monoclinic hafnium oxide, Ti_i center, charge +3, spin 1/2, about C1 symmetry, nucleus: Hf with 7 O at 2.02 to 2.28 Å, 3.44 Å from the atom with the most spin | r2SCAN on HSE06 geometries (remark: hardly checked against measurements for such a metal; the isotropic part lacks core polarization) | isotropic hyperfine coupling constant of ¹⁷⁷Hf 6.13 MHz | b(¹⁷⁷Hf) in A∥ = a + 2b 0.31 MHz